Computed values

HSE06 hybrid DFT predicts that Hf₄MnCu (P4/mmm) (remark: doubtful: the run may have ended in a false, metastable or unconverged electronic or spin state) has a net magnetic moment μ of 0.01 μB per atom. HSE06 hybrid DFT gives Fe₂Te (C2/m) a net magnetic moment μ of 1.97 μB per atom. DFT (PBEsol) gives Fe₄Ni₃ (I4/mmm) (uniaxial strain ∥ [001]: -2.4%) a net magnetic moment μ of 1.62 μB per atom. DFT-LDA predicts that TiRhCoPb (F-43m) (remark: not the ground state) has a net magnetic moment μ of 0.36 μB per atom. DFT (PBEsol) gives FeCo₄Cu₈ (C2/m) (at 8 GPa) a net magnetic moment μ of 0.66 μB per atom. OFR2 predicts that RuCoNi₂ (Imm2) has a net magnetic moment μ of 0.89 μB per atom. HSE06 hybrid DFT gives PbMnCdF6 (P312) a net magnetic moment μ of 0.56 μB per atom. r2SCAN meta-GGA predicts that HfCrIr₆ (P4/mmm) (lattice parameters set to HfCrPt₆ values) has a net magnetic moment μ of 0.12 μB per atom. DFT-LDA predicts that WV2Se4Te2 (P3m1) (spins ferromagnetic) has a net magnetic moment μ of 0.16 μB per atom. rVV10 predicts that Co₅CuAl₄ (P4/mmm) has a net magnetic moment μ of 0.07 μB per atom. WC gives MnNi₂Al (P4/mmm) a net magnetic moment μ of 1.05 μB per atom. optPBE-vdW predicts that HfVSi (P-62m) has a net magnetic moment μ of 0.16 μB per atom. SCAN+rVV10 predicts that SmSnO (P4/nmm) has a net magnetic moment μ of 1.75 μB per atom. DFT-LDA gives Co₃NiCu₂ (P4mm) a net magnetic moment μ of 0.89 μB per atom. DFT (PBEsol) predicts that Ag₂RuBr₆ (R-3) has a net magnetic moment μ of 0.22 μB per atom. DFT-LDA predicts that Ti2VMoTe8 (Pmm2) has a net magnetic moment μ of 0.00 μB per atom. HSE06 hybrid DFT gives ScMnAsO (P4/nmm) (spins up-down-up-down) a net magnetic moment μ of 0.00 μB per atom. DFT (PBEsol) gives UFe₂P₂ (P4/nmm) (remark: doubtful) a net magnetic moment μ of 0.05 μB per atom. DFT (PBEsol) predicts that MnFe2Al4 (R-3m) (remark: doubtful) has a net magnetic moment μ of 0.00 μB per atom. optPBE-vdW predicts that V3MnGa2C2 (P-3m1) (P-3m1 order with 0% unlike pairs) has a net magnetic moment μ of 0.28 μB per atom. r2SCAN meta-GGA gives MoCo₂Pt (I4/mmm) (lattice parameters set to MoCo₂Ni values) a net magnetic moment μ of 0.36 μB per atom. GAM predicts that NbCo3Ge2 (P4/mmm) has a net magnetic moment μ of 0.27 μB per atom. DFT (PBEsol) predicts that ScFeC₂ (Amm2) ((001) in-plane biaxial strain of +0.8%) has a net magnetic moment μ of 0.22 μB per atom. rVV10 gives ReF₆ (R-3) (at 4 GPa) a net magnetic moment μ of 0.14 μB per atom. LDA+U gives SrMg2NiF8 (P2/m) (spins parallel) a net magnetic moment μ of 0.17 μB per atom. SCAN predicts that Fe₃Co₂PtNi₆ (Pm) has a net magnetic moment μ of 1.38 μB per atom. DFT-LDA predicts that TiNbCo₅Ni (Pmm2) has a net magnetic moment μ of 0.00 μB per atom. r2SCAN meta-GGA gives CrPt₆Ga (P4/mmm) a net magnetic moment μ of 0.37 μB per atom. DFT-LDA gives Ca₂FePbO₆ (I4/m) (remark: not the ground state) a net magnetic moment μ of 0.22 μB per atom. rev-vdW-DF2 predicts that VSSe (Cm) has a net magnetic moment μ of 0.25 μB per atom. r²SCANh predicts that SrMnBi₂ (I-4m2) (at 6 GPa) has a net magnetic moment μ of 0.00 μB per atom. DFT-LDA gives VAlF₅ (Immm) a net magnetic moment μ of 0.43 μB per atom.